Simulation summary

Formula, Case, Method, Remark, net Bader charge on the reacting Cl atom at the saddle point [e]
Cl-covered Pd(111) (3.8 Cl atoms per nm² on the terrace), "etch step *PdCl + *Cl → PdCl2(g) (the Pd is an adatom, and takes Cl from the terrace), 1.05 nm² cell", r2SCAN+rVV10, r2SCAN+rVV10's magnetism here may be an artefact; the saddle may be that of another motion, -0.42